Calculated properties

1. delafossite ScCuO2 (space group R-3m), external pressure of 1.5 GPa: DFT-PBEsol conduction-band effective mass 0.64 m₀